Simulation summary

PET-OMat-S (machine-learned potential) gives Zr2FePd3 [#166] a shear modulus (Hill average) of 57.13 GPa, a Young's modulus (Hill average) of 151.7 GPa, an elastic constant C11 of 225.4 GPa, an elastic constant C12 of 92.97 GPa, an elastic constant C13 of 106.3 GPa and an elastic constant C33 of 262.8 GPa.
CHGNet 0.3.0 (machine-learned potential) gives Re2MoO9 [#123] a shear modulus (Hill average) of 95.51 GPa, a Young's modulus (Hill average) of 246.4 GPa, an elastic constant C11 of 510.4 GPa, an elastic constant C12 of 52.96 GPa, an elastic constant C13 of 41.15 GPa and an elastic constant C33 of 472.3 GPa.
SevenNet-0 (machine-learned potential) gives GeZnTe2 [#166] a shear modulus (Hill average) of 17.38 GPa, a Young's modulus (Hill average) of 46.48 GPa, an elastic constant C11 of 73.24 GPa, an elastic constant C12 of 41.70 GPa, an elastic constant C13 of 34.04 GPa and an elastic constant C33 of 64.56 GPa.
GGA-PBEsol gives CdSe [#216] (on the lattice of CdS) a shear modulus (Hill average) of 8.25 GPa, a Young's modulus (Hill average) of 24.05 GPa, an elastic constant C11 of 97.50 GPa, an elastic constant C12 of 90.57 GPa and an elastic constant C44 of 14.56 GPa. When CdSe (F-43m) is measured, the Young's modulus is 53 GPa (film, on GaSb (211)B substrate, nanoindentation). When unstrained CdSe (P63mc) is measured, the shear modulus is 15.3 GPa.
PET-OMAD-S+D3(BJ) (machine-learned potential) gives In2ScN3 [#36] a shear modulus (Hill average) of 42.45 GPa, a Young's modulus (Hill average) of 116.0 GPa, a Poisson's ratio (Hill average) of 0.366, a longitudinal speed of sound in a polycrystal of 5.812 km/s, a transverse speed of sound in a polycrystal of 2.672 km/s and an elastic Debye temperature of 365.6 K.
MACE-MPA-0 (machine-learned potential) predicts that CaAl2TiO6 [#123] has a shear modulus (Hill average) of 114.8 GPa, a Young's modulus (Hill average) of 286.1 GPa, an elastic constant C11 of 347.8 GPa, an elastic constant C12 of 114.0 GPa, an elastic constant C13 of 98.90 GPa and an elastic constant C33 of 366.8 GPa.
Stillinger-Weber (force field) predicts that CdZn6Se2Te5 [#160] has a shear modulus (Hill average) of 24.43 GPa, a Young's modulus (Hill average) of 64.48 GPa, an elastic constant C11 of 92.63 GPa, an elastic constant C12 of 44.01 GPa, an elastic constant C13 of 40.92 GPa and an elastic constant C33 of 100.5 GPa.
PET-OMat-S (machine-learned potential) gives Mn3Co3Ga2 [P-4m2] a shear modulus (Hill average) of 47.38 GPa, a Young's modulus (Hill average) of 125.6 GPa, an elastic constant C11 of 135.5 GPa, an elastic constant C12 of 107.7 GPa, an elastic constant C13 of 111.3 GPa and an elastic constant C33 of 150.2 GPa.
SevenNet-0 (machine-learned potential) gives ScIn2AlO6 [#146] a shear modulus (Hill average) of 70.28 GPa, a Young's modulus (Hill average) of 184.4 GPa, an elastic constant C11 of 291.6 GPa, an elastic constant C12 of 141.6 GPa, an elastic constant C13 of 103.7 GPa and an elastic constant C33 of 219.6 GPa.
revPBE predicts that In2AsSb [P-4m2] (remark: doubtful: the k-mesh, or the interpolation on it, may be too coarse) has a shear modulus (Hill average) of 19.91 GPa, a Young's modulus (Hill average) of 50.97 GPa, an elastic constant C11 of 67.59 GPa, an elastic constant C12 of 19.62 GPa, a Poisson's ratio (Hill average) of 0.280 and a Vickers hardness (empirical estimate) of 3.007 GPa.
MACE-MPA-0 (machine-learned potential) predicts that Hf3Al5 [#47] has a shear modulus (Hill average) of 73.99 GPa, a Young's modulus (Hill average) of 183.9 GPa, a Poisson's ratio (Hill average) of 0.243, a longitudinal speed of sound in a polycrystal of 5.294 km/s, a transverse speed of sound in a polycrystal of 3.084 km/s and an elastic Debye temperature of 389.4 K.
MACE-MPA-0 (machine-learned potential) gives AlIn2GaO6 [#146] a shear modulus (Hill average) of 79.49 GPa, a Young's modulus (Hill average) of 207.9 GPa, an elastic constant C11 of 314.4 GPa, an elastic constant C12 of 152.3 GPa, an elastic constant C13 of 109.7 GPa and an elastic constant C33 of 262.9 GPa.